[harmonic transition-state theory on r2SCAN+rVV10//rev-vdW-DF2] the reaction CCHCHC* → CHCHC* + C* on Al-terminated Ni2Al3(10-11) (remark: the same calculation in rev-vdW-DF2 missed its lab check on barriers): log10 of the forward rate constant in s⁻¹ (200 °C) = -3.5, log10 of the forward rate constant in s⁻¹ (300 °C) = -0.6, log10 of the forward rate constant in s⁻¹ (400 °C) = 1.5, log10 of the backward rate constant in s⁻¹ (300 °C, per site at unit coverages) = -5.0
[harmonic transition-state theory on RPBE//rev-vdW-DF2] conversion of cyclo[C(CH3)(SiCl3)CHCHCHCH]* to cyclo[C(CH3)(SiCl2)CHCHCHCH]* plus Cl* on the (210)-oriented, Si-terminated HfSi slab (axes b < c < a) (remark: the reactant is unbound in this method, so this means little): log10 of the forward rate constant in s⁻¹ (200 °C) = 1.7, log10 of the forward rate constant in s⁻¹ (300 °C) = 3.7, log10 of the forward rate constant in s⁻¹ (400 °C) = 5.1
[harmonic transition-state theory on optB88-vdW//rev-vdW-DF2] surface reaction CH3CH2OH* → CH3CH2O* + H* on the (111) face of rhodium at an initial methylcyclopentadienyl (MeCp) coverage of 1.9 nm⁻², 1.57 nm² cell (remark: the same calculation in rev-vdW-DF2 missed its lab check on clean surfaces' barriers): log10 of the forward rate constant in s⁻¹ (200 °C) = 7.7, log10 of the forward rate constant in s⁻¹ (300 °C) = 8.6, log10 of the forward rate constant in s⁻¹ (400 °C) = 9.2, log10 of the backward rate constant in s⁻¹ (300 °C, per site at unit coverages) = 7.3
[harmonic transition-state theory on rev-vdW-DF2] bond-breaking step that turns adsorbed CH3CH2CCH into adsorbed CH3CH2CC plus hydrogen adatom on Co/Si-terminated CoSi2(110) (remark: this method missed its lab check on barriers): log10 of the forward rate constant in s⁻¹ (200 °C) = -3.4, log10 of the forward rate constant in s⁻¹ (300 °C) = -0.5, log10 of the forward rate constant in s⁻¹ (400 °C) = 1.6, log10 of the backward rate constant in s⁻¹ (300 °C, per site at unit coverages) = 6.3, log10 of the reaction probability per collision from the gas (300 °C) = 0.0
[harmonic transition-state theory on RPBE//rev-vdW-DF2] reaction Mo(PhMe)2* + O* → Mo(cyclo[C(CH2)CHCHCHCHCH])(PhMe)* + OH* on Mo(110) precovered with 9.1 O per nm², 1.75 nm² cell (remark: includes a transfer of charge that depends on the cell, and is probably overstated; the barrier may be too high, as the path starts above the reactants' lowest state; may be too fast, as any rise to the separated fragments isn't counted): log10 of the forward rate constant in s⁻¹ (200 °C, per site at unit coverages) = -18.3, log10 of the forward rate constant in s⁻¹ (300 °C, per site at unit coverages) = -13.0, log10 of the forward rate constant in s⁻¹ (400 °C, per site at unit coverages) = -9.3
[harmonic transition-state theory on optB88-vdW//rev-vdW-DF2] reaction cyclo[CCHCHCHCH]* → CHCHCHCHC* on Si/Ti-terminated C54-TiSi2(131) (axes a < b < c) (remark: the same calculation in rev-vdW-DF2 missed its lab check on barriers): log10 of the forward rate constant in s⁻¹ (200 °C) = -3.6, log10 of the forward rate constant in s⁻¹ (300 °C) = -0.6, log10 of the forward rate constant in s⁻¹ (400 °C) = 1.6, log10 of the backward rate constant in s⁻¹ (300 °C) = 3.1
[harmonic transition-state theory on rev-vdW-DF2] the reaction CHC(O)CCHCHC* → CCHCHCCO* + CH* on Pt(111) (remark: this method missed its lab check on barriers): log10 of the forward rate constant in s⁻¹ (200 °C) = 4.3, log10 of the forward rate constant in s⁻¹ (300 °C) = 5.9, log10 of the forward rate constant in s⁻¹ (400 °C) = 7.1, log10 of the backward rate constant in s⁻¹ (300 °C, per site at unit coverages) = -1.3
[harmonic transition-state theory on rev-vdW-DF2] reaction Zr(cyclo[C(CH2)CHCHCHCH])(MeCp)* → Zr(MeCp)* + cyclo[C(CH2)CHCHCHCH]* on Si-terminated ZrSi2(021) (axes c < a < b) (remark: this method missed its lab check on barriers; a lower path, on which other bonds change too, may exist; only an estimate, as no saddle converged): log10 of the forward rate constant in s⁻¹ (200 °C) = -2.3, log10 of the forward rate constant in s⁻¹ (300 °C) = 0.6, log10 of the forward rate constant in s⁻¹ (400 °C) = 2.6, log10 of the backward rate constant in s⁻¹ (300 °C, per site at unit coverages) = -4.5
[harmonic transition-state theory on RPBE//rev-vdW-DF2] elementary step Si3H8* → SiH3SiHSiH3* + H* on the Si termination of tetragonal MoSi2(112) at 5.6 nm⁻² I precoverage, 1.24 nm² cell (remark: the surface itself rearranges; the barrier may be far too high, as the path may not begin at the reactant's lowest pose; the layer rearranges into a higher form than its reference, and a lower one may exist; the search may have missed a lower arrangement of the layer; the reactant is unbound in this method, so this means little): log10 of the forward rate constant in s⁻¹ (200 °C) = -10.9, log10 of the forward rate constant in s⁻¹ (300 °C) = -6.9, log10 of the forward rate constant in s⁻¹ (400 °C) = -4.1
[harmonic transition-state theory on r2SCAN+rVV10//rev-vdW-DF2] the reaction AlH3(N(CH3)3)* → AlH2(N(CH3)3)* + H* on Al/Ni-terminated NiAl(110) precovered with 2.4 dmap per nm², 1.64 nm² cell, dmap: 1-dimethylamino-2-propoxide (remark: the same calculation in rev-vdW-DF2 missed its lab check on clean surfaces' barriers; the layer has a lower arrangement that the search missed; may be too fast, as any rise to the separated fragments isn't counted): log10 of the forward rate constant in s⁻¹ (200 °C) = 12.3, log10 of the forward rate constant in s⁻¹ (300 °C) = 12.5, log10 of the forward rate constant in s⁻¹ (400 °C) = 12.6
[harmonic transition-state theory on optB88-vdW//rev-vdW-DF2] reaction AlH(hfac)* → AlH* + hfac* on Al/Cu-terminated θ-CuAl2(101), hfac: hexafluoroacetylacetonate (remark: the same calculation in rev-vdW-DF2 missed its lab check on barriers; the saddle has no imaginary mode on a rigid slab): log10 of the forward rate constant in s⁻¹ (200 °C) = -2.2, log10 of the forward rate constant in s⁻¹ (300 °C) = 0.6, log10 of the forward rate constant in s⁻¹ (400 °C) = 2.5
[harmonic transition-state theory on optB88-vdW//rev-vdW-DF2] reaction AlH3(N(CH3)3)* → AlH2(N(CH3)3)* + H* on Al/Co-terminated CoAl(110) precovered with 14.3 Al per nm², 0.91 nm² cell (remark: the same calculation in rev-vdW-DF2 missed its lab check on clean surfaces' barriers; the barrier may be too high, as the path starts above the reactants' lowest state; may be too fast, as any rise to the separated fragments isn't counted): log10 of the forward rate constant in s⁻¹ (200 °C) = 8.7, log10 of the forward rate constant in s⁻¹ (300 °C) = 9.6, log10 of the forward rate constant in s⁻¹ (400 °C) = 10.3, log10 of the reaction probability per collision from the gas (300 °C) = 0.0
[harmonic transition-state theory on r2SCAN+rVV10//rev-vdW-DF2] CCH2CCHCHCC(ads) → CCHCHCC(ads) + CH2C(ads) on Ir(100) (remark: the same calculation in rev-vdW-DF2 missed its lab check on barriers; the barrier may be too low, as DFT didn't follow the whole path): log10 of the forward rate constant in s⁻¹ (200 °C) = 1.4, log10 of the forward rate constant in s⁻¹ (300 °C) = 3.6, log10 of the forward rate constant in s⁻¹ (400 °C) = 5.2, log10 of the backward rate constant in s⁻¹ (300 °C, per site at unit coverages) = 3.9
[harmonic transition-state theory on optB88-vdW//rev-vdW-DF2] reaction RuCp2* + O* → Ru(cyclo[CCHCHCHCH])(Cp)* + OH* on Ru(0001) precovered with 10.1 O per nm², 1.59 nm² cell (remark: the same calculation in rev-vdW-DF2 missed its lab check on clean surfaces' barriers; the barrier may be too high, as the path starts above the reactants' lowest state; may be too fast, as any rise to the separated fragments isn't counted): log10 of the forward rate constant in s⁻¹ (200 °C, per site at unit coverages) = -1.0, log10 of the forward rate constant in s⁻¹ (300 °C, per site at unit coverages) = 1.3, log10 of the forward rate constant in s⁻¹ (400 °C, per site at unit coverages) = 3.0
[harmonic transition-state theory on r2SCAN+rVV10//rev-vdW-DF2] reaction Hf(NH3)Cp2Cl2* → HfCp2Cl2* + NH3* on Hf/N-terminated HfN(100) (remark: the same calculation in rev-vdW-DF2 missed its lab check on barriers; only an estimate, as no saddle converged): log10 of the forward rate constant in s⁻¹ (200 °C) = 11.5, log10 of the forward rate constant in s⁻¹ (300 °C) = 12.0, log10 of the forward rate constant in s⁻¹ (400 °C) = 12.3, log10 of the backward rate constant in s⁻¹ (300 °C, per site at unit coverages) = 3.5
[harmonic transition-state theory on RPBE//rev-vdW-DF2] reaction Ni(Me-amd)2* → Ni(CH3NC(CH3)NCH2)(Me-amd)* + H* on Ni/Si-terminated NiSi(111) precovered with 3.9 CH3 per nm², 1.54 nm² cell, Me-amd: N,N'-dimethylacetamidinate (remark: the layer rearranges into a higher form than its reference, and a lower one may exist; may be too fast, as any rise to the separated fragments isn't counted): log10 of the forward rate constant in s⁻¹ (200 °C) = 1.8, log10 of the forward rate constant in s⁻¹ (300 °C) = 3.7, log10 of the forward rate constant in s⁻¹ (400 °C) = 5.0, log10 of the reaction probability per collision from the gas (300 °C, if the layer doesn't block it) = -19.1
[harmonic transition-state theory on optB88-vdW//rev-vdW-DF2] the reaction cyclo[CH(SiH)CHCHCHCH]* → cyclo[CH(Si)CHCHCHCH]* + H* on Si/Ti-terminated Ti5Si3(0001) (remark: the same calculation in rev-vdW-DF2 missed its lab check on barriers; the program warned about an electronic state; the barrier may be too low, as DFT didn't follow the whole path; the barrier may be far too high, as the path may not begin at the reactant's lowest pose): log10 of the forward rate constant in s⁻¹ (200 °C) = 6.6, log10 of the forward rate constant in s⁻¹ (300 °C) = 7.8, log10 of the forward rate constant in s⁻¹ (400 °C) = 8.6, log10 of the backward rate constant in s⁻¹ (300 °C, per site at unit coverages) = -0.1
[harmonic transition-state theory on rev-vdW-DF2] SiCl4(ads) → SiCl3(ads) + Cl(ads) on Si-terminated NbSi2(10-12) at an Cl precoverage of 9.1 nm⁻², 1.53 nm² cell (remark: this method missed its lab check on clean surfaces' barriers; the surface itself rearranges; the layer rearranges into a lower form than its reference; the layer has a lower arrangement that the search missed; the barrier may be too high, as the path starts above the reactants' lowest state; counts from the reactant's rearranged layer; the top may be too high, as its layer is in a higher form than the reactant's; the search may have missed a lower arrangement of the layer; may include a further rebuilding of the surface; the barrier may be too low, as DFT didn't follow the whole path; may be too fast, as any rise to the separated fragments isn't counted): log10 of the forward rate constant in s⁻¹ (200 °C) = -9.8, log10 of the forward rate constant in s⁻¹ (300 °C) = -5.8, log10 of the forward rate constant in s⁻¹ (400 °C) = -3.0
[harmonic transition-state theory on optB88-vdW//rev-vdW-DF2] CH3NCH* + O* -> CH3NC* + OH* on Ni (111) (remark: the same calculation in rev-vdW-DF2 missed its lab check on barriers): log10 of the forward rate constant in s⁻¹ (200 °C, per site at unit coverages) = 0.9, log10 of the forward rate constant in s⁻¹ (300 °C, per site at unit coverages) = 3.3, log10 of the forward rate constant in s⁻¹ (400 °C, per site at unit coverages) = 4.9, log10 of the backward rate constant in s⁻¹ (300 °C, per site at unit coverages) = 1.0
[harmonic transition-state theory on r2SCAN+rVV10//rev-vdW-DF2] reaction Al(CH3CH(CH2)CH3)(dmap)* → Al(dmap)* + CH3CH(CH2)CH3* on Al/Cu-terminated η2-CuAl(001) (axes b < c < a), dmap: 1-dimethylamino-2-propoxide (remark: the same calculation in rev-vdW-DF2 missed its lab check on barriers): log10 of the forward rate constant in s⁻¹ (200 °C) = 4.0, log10 of the forward rate constant in s⁻¹ (300 °C) = 5.5, log10 of the forward rate constant in s⁻¹ (400 °C) = 6.7, log10 of the backward rate constant in s⁻¹ (300 °C, per site at unit coverages) = 4.5
[harmonic transition-state theory on r2SCAN+rVV10//rev-vdW-DF2] CH3Cl* → CH3* + Cl* on the Si-terminated Mo5Si3(110) surface (remark: the same calculation in rev-vdW-DF2 missed its lab check on barriers): log10 of the forward rate constant in s⁻¹ (200 °C) = 11.1, log10 of the forward rate constant in s⁻¹ (300 °C) = 11.6, log10 of the forward rate constant in s⁻¹ (400 °C) = 12.0, log10 of the backward rate constant in s⁻¹ (300 °C, per site at unit coverages) = -5.6, log10 of the reaction probability per collision from the gas (300 °C) = -0.2